Formula & Space group & Method & Result \\
\hline
F8Pu2Ti & C2/m & r2SCAN+U & energy above hull 104 meV/atom; density 6.81 g/cm³ \\
Ca2MnCr2O8·2H2O & P-1 & r2SCAN+U & nearest neighbours (O–H) 0.99 Å; nearest neighbours (Cr–O) 1.67 Å; nearest neighbours (Mn–O) 2.12 Å; nearest neighbours (Ca–O) 2.34 Å \\
AuPt2Zn2 & P4/mbm & r²SCAN & states at Fermi level with spin-orbit coupling 0.28 per eV per atom \\
MgNi2Zn2 & P4/mbm & r²SCAN & permittivity at 633 nm (ε1) -4.5; permittivity at 633 nm (ε2) 15 \\